DFT results

Within DFT-r2SCAN, BiSc(PO4)2 [P-3m1] is found to have an electrons per atom (filled shells, Bi 6s) of 1.9, a band centre from the valence band top (filled shells, Bi 6s) of -8.46 eV, an electrons per atom (filled shells, Bi 6p) of 1.1, a band centre from the valence band top (filled shells, Bi 6p) of -3.79 eV, an electrons per atom (filled shells, Sc 3d) of 1.1 and a band centre from the valence band top (filled shells, Sc 3d) of -3.92 eV.

Sb3AsS6 [P2_1/m] was studied in r2SCAN+rVV10, where its distance to the next valence band equals 0.17 eV.

Within DFT-r2SCAN, Zr4SnC2S [P-6m2] is found to have a field gradient Vzz (Sn) of -31.9 ×10²¹ V/m², a field gradient's asymmetry (Sn) of 0.00, a field gradient Vzz (C) of 0.31 ×10²¹ V/m², a field gradient's asymmetry (C) of 0.00, a field gradient Vzz (S) of 2.62 ×10²¹ V/m² and a field gradient's asymmetry (S) of 0.00.

Within DFT-r2SCAN, Mg2ScPN4 [Pmn2_1] is found to have an electron density of states mass of 1.7 m_e, an effective density of conduction states at 300 K of 5.7e+19 per cm³, a distance to the next conduction band of 0.41 eV, a hole mass of 3.5 m_e, a hole density of states mass of 5.1 m_e and an effective density of valence states at 300 K of 2.9e+20 per cm³.